Calculated properties

According to PBE+D2, Al2CO (R3m) has a calculated VBM–CBM gap of 0.00 eV. According to SCC-DFTB (tight binding), neutral Vac_Ag in Ag (periodic cell with 27 atoms) has a density of states within about 0.4 eV of the Fermi energy of 0.387 states/eV per atom. At the DFT (PBE) level, NbTaSc2N4(11-20) surface (P-6m2) (slab thickness = 6.2 Å) shows a specific surface energy of 2.72 J m⁻². According to HSE06@PBE, ZnMg3Te4 (P6_3mc) has a calculated VBM–CBM gap of 2.62 eV. According to r2SCAN meta-GGA, a (001)-cut slab of NiCoGeSi (film thickness ~9 Å, plane indexed on the ordered lattice) has an E_vac − EF of 4.54 eV. According to r2SCAN+D3(BJ), a sheet of AlCl3 (C2/m) (2 layers) has a harmonic average of the effective mass of holes over crystal directions of 1.827 m_e. According to r2SCAN meta-GGA, the (010) surface of Hg3O2Cl2 (P21/c) (10.6 Å film) (remark: doubtful: it includes the strain energy of another functional's geometry) has a specific surface energy of 0.35 J m⁻². At the DFT (PBEsol) level, the (10-11) surface of Ni2Cu3 (R-3m) (4.3 Å film) shows a density of states within about 0.2 eV of the Fermi energy of 1.111 states/eV per atom.